α-WB, relaxed using the r2SCAN functional | r2SCAN | product of bulk resistivity and electron mean free path for current along a, with constant mean free path: 9.25 ×10⁻¹⁶ Ω m² | product of bulk resistivity and electron mean free path for current along c, with constant mean free path: 14.3 ×10⁻¹⁶ Ω m² | ρ·λ (constant-MFP model, with ρ taken as 3/Tr σ): 10.5 ×10⁻¹⁶ Ω m²
amorphous In-Ga-Zn oxide (In:Ga:Zn = 3:2:1), In atom (bonded to 5 O and 1 H; to 5 O without the defect; 2.00 Å from the defect) at interstitial H (charge -1; as H on metal; nearest metals In at 1.9 Å, In at 2.0 Å, Ga at 2.8 Å, Ga at 3.0 Å and In at 3.5 Å) | r2SCAN (remark: not checked against measurements; a learned potential made the glass; the structure isn't a minimum in HSE06; usually not the lowest form at this charge; without the cell's charged background, about 0.2 eV higher per unit of positive charge; with the core hole its sign may differ) | In 1s binding energy shift in the initial-state approximation, relative to the In mean in the pristine film: -0.21 eV | defect-induced initial-state shift in the In 1s binding energy of the same atom: 0.12 eV
elementary step MoN(CO)₃* → Mo(CO)₃* + N* over Mo/N-terminated β-Mo₂N(001) | RPBE//rev-vdW-DF2 (remark: this method puts whole depositions too far uphill) | reaction energy with each species adsorbed separately: 0.04 eV
clean Ru(0001), ordered monolayer of the phosphonic acid C11H26NO3P (R-PO(OH)2 → RPO3H* + ½ H2, R = 11-aminoundecyl), 3.17 molecules/nm², 1 per cell | rev-vdW-DF2 | no. of gauche bonds in tails: 0 per cell | average number of molecule–surface bonds: 2 per molecule | average O–Ru bond length (molecule–surface): 2.15 angstrom